When Sr2FeO2F2 (space group I4/mmm) (-3.6% uniaxial strain along [110], other dimensions held) is calculated with DFT (r2SCAN), the net moment is 0.53 μB/atom.

We ran DFT (r2SCAN) on Au2InSi3 (space group No. 115) and found that its density of states within about 0.2 eV of the Fermi level is 0.329 states/eV per atom, its Drude plasma energy (mean over directions) is 5.317 eV, its Drude plasma energy (in the basal plane) is 5.188 eV, its Drude plasma energy (along c) is 5.566 eV, its resistivity times mean free path, ρλ (mean over directions) is 13.79 10⁻¹⁶ Ω m² and its resistivity times mean free path, ρλ (in the basal plane) is 13.96 10⁻¹⁶ Ω m².